First-principles data

CsBiGeS4 (space group P21) by HSE06 -> computed minimum vertical gap between the valence and conduction bands 2.73 eV
MnCu3K3F12 (space group C2/c) by a study of an altermagnet's splitting in HSE06 (with r2SCAN's k-mesh correction) (remark: from a coarse k-mesh) -> average altermagnetic splitting ⟨ΔE⟩ from HSE06 0.078 eV
Au3Lu5Na2O10 (space group R-3m) by r2SCAN -> magnetization M 0.00 μ_B/atom
PtNiO2 (space group R-3m), transition: Curie by r2SCAN linear response, Monte Carlo -> Curie point from linear-response theory 396 K
Ni6CrSb (space group Fm-3m) by PBE -> mass density 8.97 g/cm^3, decomposition energy ΔE_d (compound minus competing phases) 46 meV/atom, cohesive energy E_c 4.46 eV/atom, density of states at the Fermi level 0.66 per eV per atom
InGeTe (space group R-3m) by r2SCAN+rVV10 -> magnetization M 0.00 μ_B/atom
hexagonal LiZnSb (space group P63mc) by PBE -> computed minimum vertical gap between the valence and conduction bands 0.41 eV
stannite-type HgCu2GeTe4 by r2SCAN+rVV10 -> cell volume per atom 28.2 Å³/atom